compound & space group & case & theory & remark & density of states within about 0.2 eV of the Fermi level [states/eV per atom] \\
\hline
BaSr2Ca3 & P4/mmm & (110) surface, 13.0 Å film & r²SCAN & doubtful & 1.321 \\